DFT results

DFT (PBE) run on GeC (space group Pm), +1% uniaxial strain along [100], other dimensions held finished: average nearest-neighbour interatomic distance = 1.831 Å, distance from germanium to the closest atom in its first coordination shell = 2.048 Å, maximum first-shell bond length around germanium = 2.233 Å
DFT (PBE) run on Mo2ReS3Se3, 2D slab, +2% biaxial strain in its plane finished: average nearest-neighbour interatomic distance = 2.450 Å, z_max − z_min of the atomic positions = 3.314 Å, distance from rhenium to the closest atom in its first coordination shell = 2.411 Å, maximum first-shell bond length around rhenium = 2.545 Å
DFT (PBEsol) run on HfO2 (space group P42/nmc), -3% biaxial strain in the (001) plane, other dimensions held finished: average nearest-neighbour interatomic distance = 2.032 Å, distance from oxygen to the closest atom in its first coordination shell = 2.032 Å, maximum first-shell bond length around oxygen = 2.032 Å
DFT (r2SCAN) run on ordered Hf0.5Zr0.5N (space group Pmmn, orthorhombic), +2% biaxial strain in the (001) plane, other dimensions held finished: average nearest-neighbour interatomic distance = 2.273 Å, distance from hafnium to the closest atom in its first coordination shell = 2.258 Å, maximum first-shell bond length around hafnium = 2.296 Å
DFT (PBE) run on Mn2CuCoGe2 (space group P-6m2, hexagonal), +1.6% uniaxial strain along [1-100], other dimensions held finished: average nearest-neighbour interatomic distance = 2.458 Å, distance from manganese to the closest atom in its first coordination shell = 2.598 Å, maximum first-shell bond length around manganese = 2.768 Å
DFT (PBE) run on SrS (space group Fm-3m), on the lattice of SrSe finished: average nearest-neighbour interatomic distance = 3.151 Å, ⟨dNN⟩ (S site, 6-fold coordination) = 3.151 Å
DFT (PBEsol) run on AuAgZn2 (space group Fm-3m), +2.4% biaxial strain in the (001) plane, other dimensions held finished: average nearest-neighbour interatomic distance = 2.745 Å, distance from gold to the closest atom in its first coordination shell = 2.745 Å, maximum first-shell bond length around gold = 2.745 Å
PBE+D3(BJ) run on tetragonal stannous oxide, +1.6% biaxial strain in the (100) plane, other dimensions held finished: average nearest-neighbour interatomic distance = 2.248 Å, distance from oxygen to the closest atom in its first coordination shell = 2.248 Å, maximum first-shell bond length around oxygen = 2.259 Å
DFT (PBEsol) run on cubic boron nitride, +3% uniaxial strain along [111], other dimensions held finished: average nearest-neighbour interatomic distance = 1.566 Å, distance from boron to the closest atom in its first coordination shell = 1.566 Å, maximum first-shell bond length around boron = 1.608 Å
DFT (PBE) run on ordered Ta0.5Nb0.5Co3 (space group P4/mmm, tetragonal), +3.6% shear strain between [110] and [001] finished: average nearest-neighbour interatomic distance = 2.534 Å, distance from cobalt to the closest atom in its first coordination shell = 2.533 Å, maximum first-shell bond length around cobalt = 2.602 Å
DFT (PBEsol) run on Sc3CoC4 (space group Immm, orthorhombic), +4.5% biaxial strain in the (001) plane, other dimensions held finished: average nearest-neighbour interatomic distance = 1.890 Å, distance from cobalt to the closest atom in its first coordination shell = 2.092 Å, maximum first-shell bond length around cobalt = 2.092 Å
DFT (PBEsol) run on Hf4CN3 (space group Cmmm, orthorhombic), on the lattice of Ti4CN3 finished: average nearest-neighbour interatomic distance = 2.111 Å, ⟨dNN⟩ (Hf site, 6-fold coordination) = 2.113 Å
DFT (PBE) run on Sr2HfSnO6 (space group Fm-3m, cubic) finished: average nearest-neighbour interatomic distance = 2.230 Å
PBE+D3(BJ) run on GaS (gallium(II) sulfide) (space group P-6m2, hexagonal), +3% biaxial strain in the (0001) plane, other dimensions held finished: average nearest-neighbour interatomic distance = 2.375 Å, distance from gallium to the closest atom in its first coordination shell = 2.374 Å, maximum first-shell bond length around gallium = 2.457 Å
PBE+D3(BJ) run on ZrV2SSe5 (space group P3m1, trigonal), -3.6% biaxial strain in the (0001) plane, other dimensions held finished: average nearest-neighbour interatomic distance = 2.499 Å, distance from selenium to the closest atom in its first coordination shell = 2.476 Å, maximum first-shell bond length around selenium = 2.640 Å
DFT (PBEsol) run on HfSn3O8 (space group P-4m2, tetragonal), on the lattice of HfZr3O8 finished: average nearest-neighbour interatomic distance = 2.046 Å, ⟨dNN⟩ (Sn site, 4-fold coordination) = 2.050 Å
DFT (PBE) run on MgI2O6 (space group P21, monoclinic), +6.75% shear strain between [010] and [001] finished: average nearest-neighbour interatomic distance = 1.859 Å, distance from magnesium to the closest atom in its first coordination shell = 2.022 Å, maximum first-shell bond length around magnesium = 2.205 Å
DFT (PBEsol) run on Fe5CoNi2B8 (space group Pm), +2% uniaxial strain along [100], other dimensions held finished: average nearest-neighbour interatomic distance = 1.954 Å, distance from cobalt to the closest atom in its first coordination shell = 2.097 Å, maximum first-shell bond length around cobalt = 2.131 Å
DFT (PBE) run on Ca2ZnGe3H2 (space group Pm), +1.6% biaxial strain in the (100) plane, other dimensions held finished: average nearest-neighbour interatomic distance = 2.091 Å, distance from zinc to the closest atom in its first coordination shell = 1.754 Å, maximum first-shell bond length around zinc = 1.754 Å
DFT (PBE) run on Ga7AlAs8 (space group Cm), +2% biaxial strain in the (100) plane, other dimensions held finished: average nearest-neighbour interatomic distance = 2.513 Å, distance from gallium to the closest atom in its first coordination shell = 2.513 Å, maximum first-shell bond length around gallium = 2.538 Å
DFT (PBE) run on MoMn3O8 (space group P2/m, monoclinic), +2% biaxial strain in the (001) plane, other dimensions held finished: average nearest-neighbour interatomic distance = 1.931 Å, distance from manganese to the closest atom in its first coordination shell = 1.896 Å, maximum first-shell bond length around manganese = 2.025 Å
DFT (PBE) run on CaGa2P2 (space group R-3m), on the lattice of CaGa2As2 finished: average nearest-neighbour interatomic distance = 2.634 Å, ⟨dNN⟩ (P site, 3-fold coordination) = 2.535 Å
DFT (PBEsol) run on SnSSe, 2D slab, on the lattice of WSSe finished: average nearest-neighbour interatomic distance = 2.622 Å, z_max − z_min of the atomic positions = 3.849 Å, ⟨dNN⟩ (Sn site, 6-fold coordination) = 2.675 Å
DFT (PBE) run on Ba2TiSnO6 (space group Pmm2), +1.5% uniaxial strain along [001], other dimensions held finished: average nearest-neighbour interatomic distance = 2.157 Å, distance from oxygen to the closest atom in its first coordination shell = 1.815 Å, maximum first-shell bond length around oxygen = 2.131 Å